Sr₂ScAg₃ intermetallic (space group P4/mmm, #123) by r²SCAN → density 5.831 g/cm^3, avg. NN distance rNN 3.121 angstrom, cell parameter a 3.682 angstrom, c 11.42 angstrom, average nearest-neighbor distance at the 14-coordinate Sr site 3.531 angstrom
Nb2Ta2CN3 (space group P3m1) by r²SCAN → density 11.32 g/cm^3, avg. NN distance rNN 2.227 angstrom, cell parameter a 2.967 angstrom, c 11.58 angstrom, average nearest-neighbor distance at the 6-coordinate Ta site 2.223 angstrom
ScAl4As5 (space group I-4) by r²SCAN → density 3.655 g/cm^3, avg. NN distance rNN 2.478 angstrom, cell parameter a 9.103 angstrom, c 5.784 angstrom, average nearest-neighbor distance at the 4-coordinate Sc site 2.626 angstrom
Sb₆WO₁₂ (space group R3̄, #148) by r²SCAN → density 5.842 g/cm^3, avg. NN distance rNN 1.961 angstrom, mean Sb–neighbor distance (7 nearest neighbors) 2.641 angstrom
Mg₃CdS₃Se (space group Cm, #8) by r²SCAN → density 3.091 g/cm^3, avg. NN distance rNN 2.476 angstrom, cell parameter a 15.03 angstrom, b 4.111 angstrom, c 7.096 angstrom, lattice angle β of the conventional cell 118.0 deg
vanadium iron antimonide (VFeSb) (space group F4̄3m, #216), (001) biaxial strain, ε = -0.8% by PBEsol → density 8.181 g/cm^3, avg. NN distance rNN 2.470 angstrom, distance from vanadium to the closest atom in its first coordination shell 2.470 angstrom, maximum distance from V to its first-shell neighbors 2.470 angstrom, strain component in the direction normal to (001) 0.621 %
Ge4TeSe7 (space group P3m1) by PBEsol → density 5.762 g/cm^3, avg. NN distance rNN 2.572 angstrom, cell parameter a 7.186 angstrom, c 6.257 angstrom, mean Te–neighbor distance (6 nearest neighbors) 3.191 angstrom, mean Se–neighbor distance (6 nearest neighbors) 3.061 angstrom
magnesium zinc sulfide (MgZn₃S₄) (space group P4̄3m, #215), (001) biaxial strain, ε = -4.5% by r²SCAN → density 3.714 g/cm^3, avg. NN distance rNN 2.325 angstrom, distance from sulfur to the closest atom in its first coordination shell 2.314 angstrom, maximum distance from S to its first-shell neighbors 2.391 angstrom, strain component in the direction normal to (001) 5.353 %